Calculated properties

free-standing (100) slab of tetragonal (P42/nmc) Hf₀.₅Zr₀.₅O₂ with 8 cation layers, cations ordered in alternating Hf and Zr planes, 1 HF added to each face of the 37 Å² surface cell, Miller indices for a 3.6 × 3.6 × 5.2 Å cell by PBEsol on r²SCAN+rVV10 geometries (remark: not checked against measurements) => energy of the crystal that it was cut from relative to the bulk monoclinic (P21/c) phase 106.7 meV per cation
clean Mo(110) surface, band of the Mo-O stretch of O bonded to C and three Mo (mixed with the skeletal bend at Mo bonded to 10 Mo and O; the lower in wavenumber of 2 such; one mode per cell) at the reacting site before the step OMe* → O* + CH3* (earlier: OMe is adsorbed alone), 1.1 nm² supercell by PBEsol => mean length of the stretching bonds 2.202 Å
ferroelectric orthorhombic HfO₂, F_O–Si_Hf pair, charge 0, spin 1/2, on the O site with 3 Hf at a mean 2.10 Å, about C1 symmetry, nucleus: O with 1 Si at 1.70 Å and 2 Hf at 2.10 to 2.23 Å, 1.7 Å from the atom with the most spin by PBEsol on HSE06 geometries (remark: this charge is never the stable one; the electron may be partly the host's own) => isotropic ¹⁷O hyperfine coupling a -40.4 MHz, axial ¹⁷O hyperfine coupling b (A∥ = a + 2b) -5.81 MHz, quadrupole coupling eQVzz/h of ¹⁷O -3.01 MHz, net spin on the atom (in its Voronoi cell) 0.040 electrons
2H-MoSe₂, Niᵢ by DD-RSH-CAM (remark: this charge state isn't settled) => distance from the Ni atom to its nearest neighbour, Se (charge -1) 2.55 Å
single tungsten adatom at an A-type step, with its square microfacet, on Hf(0001) by r²SCAN+rVV10 (remark: the adatom is metastable, as it's lower once it enters or rearranges the surface; the slab's magnetism may be an artefact) => energy at the step's foot relative to the terrace -1.464 eV
bare Al(111), C atom (in C5H7CuO2; bonded to O and 2 C; one of 2 alike) of the adsorbed product of the step Cu(acac)2 → Cu(acac)* + acac*, coverage 0.91 per nm² by RPBE ΔSCF on r²SCAN+rVV10 geometries (remark: not checked against measurements; the product may have lower forms; a charge-transfer final state, so the main line may lie higher) => core-level C 1s binding-energy shift (relative to C bonded to 4 H in gaseous CH4, after adding the adsorbate-free surface's work function) -1.01 eV
Ti₂AlN (P6₃/mmc), Mn+1AXn (MAX) phase, pulled along [10-10], remaining stress components fully relaxed by PBEsol (remark: not checked against measurements) => engineering tensile strain at the peak stress 22.5 %
clean Cu(110) surface after addition of 16.7 N/nm², recoil ejection of N from the surface, 0.72 nm² slab at 0 K, N launched at 6.146 eV along the outward normal from 0.05 Å below the top atom, 4 bonds to substrate Cu, single run by r²SCAN molecular dynamics => force pulling the N back (at 102.19 fs) 0.13 eV/Å
Ni₂Al₃ (P-3m1), vacancy-mediated migration of Pd, Al-site substitutional–vacancy pair, vacancy also on the Al site by PBEsol on r²SCAN geometries (remark: the same calculation in r2SCAN missed its lab check) => activation energy of diffusion at a fixed vacancy concentration 0.89 eV
ZrC (Fm-3m), Mn_Zr by optB86b-vdW on r²SCAN geometries (remark: not checked against measurements) => solution energy (against bulk Mn and bulk Zr) 3.85 eV
HfSiO₄ (I4₁/amd), N_O–P_Si pair, net charge 0 e by r2SCAN (remark: such values missed their lab check) => initial-state O 1s binding-energy shift from the perfect crystal (one atom 1.9 Å from the defect's centre) 0.55 eV, initial-state O 1s binding-energy shift from the perfect crystal (mean over 2 atoms 2.1 Å from the defect's centre) 0.64 eV, initial-state O 1s binding-energy shift from the perfect crystal (mean over 2 atoms 3.0 Å from the defect's centre) -0.06 eV, initial-state O 1s binding-energy shift from the perfect crystal (mean over 2 atoms 3.1 Å from the defect's centre) -0.10 eV, initial-state O 1s binding-energy shift from the perfect crystal (one atom 3.2 Å from the defect's centre) -0.06 eV, initial-state O 1s binding-energy shift from the perfect crystal (one atom 3.4 Å from the defect's centre) 0.02 eV
the product complex of the gas-phase ligand exchange Zr(CH3)F3 + Al(CH3)3 → Zr(CH3)2F2 + Al(CH3)2F, singlet by ωB97X-D3(BJ) => Zr-F distance (bond that the reaction breaks) 2.17 Å, Zr-F Mayer bond order (bond that the reaction breaks) 0.37, Al-C distance (bond that the reaction breaks) 4.38 Å, Al-C Mayer bond order (bond that the reaction breaks) 0.00, Zr-C distance (bond that the reaction forms) 2.20 Å, Zr-C Mayer bond order (bond that the reaction forms) 1.08
amorphous InGaZnO₄ with a surface OH density of 6.9 nm⁻², band of the bend of OH bonded to two Zn (mixed with the bend of OH bonded to Ga and In; the lower in wavenumber of 2 such; one mode per cell) at the reacting site after the step O-SiH3* + H2O → O-SiH2(OH)* + H2 (earlier: SiH3(NiPr2) binds at O-H and loses NiPr2 as HNiPr2), 1.2 nm² supercell by PBEsol (remark: not checked against measurements; one small patch, and a learned potential made the glass; the product may have lower forms; rough, from few k-points) => infrared intensity (per cell, summed over both in-plane directions) 14 km/mol
tin substituting for zinc near the interface of amorphous Al₂O₃ on amorphous InGaZn₄O₇, site in the amorphous InGaZn₄O₇ film, 1.4 Å off interface 2, CN = 4 (O) by HSE06 (remark: one site in one model; this method missed its lab check) => isotropic Sn-119 hyperfine coupling of the atom with the most spin (charge state +1) -15860.6 MHz
reaction Cu(hfac)2* → Cu(hfac)* + hfac* on Al/Cu-terminated θ-CuAl2(101), hfac: hexafluoroacetylacetonate by harmonic transition-state theory on rev-vdW-DF2 (remark: this method missed its lab check on barriers; a bond is so stretched that an adsorbate may be little more than its pieces; the program warned about an electronic state; it probably has a faster way to split; no saddle was found on the path; further bonds break past the saddle) => log10 of the forward rate constant in s⁻¹ (200 °C) 13.0, log10 of the forward rate constant in s⁻¹ (300 °C) 13.1, log10 of the forward rate constant in s⁻¹ (400 °C) 13.1
cleavage of the Si–N bond of the silicon nitride cluster model Si(NH₂)₃-NH₂ by H₃PO₄ in aqueous solution, no further explicit solvent waters, etchant at 1 M, associative pathway by ωB97M-V/C-PCM//B3LYP-D4 (remark: this method missed its lab check) => Gibbs energy of the reactant complex relative to the separated reactants (25 °C) -15.3 kJ/mol, Gibbs energy of the first transition state relative to the separated reactants (Si-O forms and H transfer, 25 °C) 1.7 kJ/mol, Gibbs energy of the intermediate relative to the separated reactants (adduct, 25 °C) -77.4 kJ/mol, Gibbs energy of the second transition state relative to the separated reactants (Si-N breaks, 25 °C) -51.2 kJ/mol, Gibbs energy of the product complex relative to the separated reactants (25 °C) -91.1 kJ/mol